Computed values

| crystal | symmetry | functional | formation energy [eV per atom] |
|---|---|---|---|
| L12 AuNi3 | - | SCAN | 0.1 |
| ZnBi2Te | R3m | rev-vdW-DF2 | -0.1 |